According to r2SCAN meta-GGA, Na3ScCl6 (P21/c) has a shear modulus of 12 GPa and a Young's modulus of 32 GPa.
At the the RPA on formation and cohesion (on r2SCAN's orbitals) level, Sr2RhNbO6 (R-3) shows a cohesive energy by the RPA of 5.68 eV per atom and a formation energy by the RPA of -2.643 eV per atom.